- Hg4Zn2S3Te3 in Pm: PET-OMAD-S (machine-learned potential) E_form -0.26 eV atom⁻¹
- Ta2VW3 in Cmmm, No. 65: PET-MAD-S 1.6 (machine-learned potential) (remark: without LO-TO splitting) highest Γ-point phonon frequency 246 cm⁻¹
- Cs3KPd2Cl8 in Fmmm: DFT-PBEsol (remark: doubtful) effective mass of electrons 1.31 m_e
- Sr2TiSnO6 in I4/m, (100) surface, 5.6 Å film: DFT-PBE electron affinity 2.31 eV
- NaCaLaI6 in P312, (11-20) surface, 7.9 Å film: PET-OMat-S+D3(BJ) (machine-learned potential) surface energy per unit area 0.29 J m-2
- HgCdSTe in P-4m2, neutral Te vacancy (next to 4 Hg), 32-atom cell, from the pure elements: DFT-PBE energy of formation 0.96 eV
- RuNbO4 in F222: PBEsol+U net spin moment 0.04 μB per atom
- Ge2TiSiN4O2 in P1: DFT-PBEsol (remark: doubtful) harmonic mean of the directional hole effective masses 3.621 m_e
- Na2SeO in P4/mmm, (110) surface, 4.1 Å film: MACE-MPA-0 (machine-learned potential) surface energy per unit area 0.36 J m-2
- YCoGa5 in P4/mmm, No. 123, point defect Fe(Co), sublattice concentration 1/4: DFT-PBE unit cell dimension a 4.227 angstrom, c lattice constant 6.852 angstrom, average distance from the dopant site to its 8 nearest neighbors 2.467 angstrom, atomic volume change ΔΩ/Ω_0 0.199 %
- Sc2InN3 in P-3m1, No. 164, (10-10) slab, 11.2 Å thick film: DFT-PBEsol electron affinity 3.42 eV
- Ge3Si3N8 in R-3m, neutral Ge vacancy (6-fold site), 28-atom cell: DFT-PBEsol (remark: doubtful) total magnetization of the cell 4 Bohr magnetons
- 1T-VTe2 in P-3m1: PBE+D3(BJ) E_form -0.30 eV atom⁻¹
- MgCu2 in Fd-3m, No. 227: DFT-PBE unit cell dimension a 7.050 angstrom; vs experiment: a = 7.034 Å (C15)
- TaN in P63/mmc, No. 194, (10-10) slab, 5.0 Å thick film: DFT-PBE (remark: doubtful: it includes the strain energy of another functional's geometry) surface energy per unit area 2.33 J m-2
- NbW3Se8 in Pmm2, No. 25, point defect P(Se) (site 1 of 4), with 6.25% phosphorus: optB88-vdW density of electronic states g(E) within roughly 0.4 eV on either side of the Fermi level 0.421 states/eV per atom
- rhombohedral Al4C3, (11-20) slab, 5.0 Å thick film: PBE+D3(BJ) electron affinity 4.30 eV
- Fe2PdCo3Ni3 in P31m: LAK density of electronic states g(E) within roughly 0.4 eV on either side of the Fermi level 0.830 states/eV per atom, spin polarization ratio near the Fermi energy -71.78 %, largest local magnetic moment (spin contribution) 3.011 Bohr magnetons
- corundum-type In2O3 in R-3c, Mo substituting for In, 1 in 12: DFT-PBE substitution energy E_sub 0.67 eV
- Li2GaPTe in P4/mmm, No. 123, (110) slab, 5.0 Å thick film: r²SCAN+D3(BJ) (remark: doubtful) work function φ 5.14 eV
- PbSnSSe in R3m, No. 160, (11-20) slab, 6.4 Å thick film: DFT-PBE electron affinity 3.91 eV
- YPtCd in I4mm, No. 107, neutral point defect C(i), relative to the pure elements, supercell of 27 atoms: DFT-PBEsol energy of formation 1.98 eV
- Sc2TaNbO8 in Cm, No. 8: DFT-PBE average bond length from Ta to its 6 closest atoms 2.008 angstrom, average bond length from Nb to its 6 closest atoms 2.008 angstrom
- MgO, (001) slab, 12.6 Å thick film: MACE-MPA-0 (machine-learned potential) surface energy per unit area 0.70 J m-2; vs experiment: surface energy = 1.2 J/m² (rock-salt, (001) face)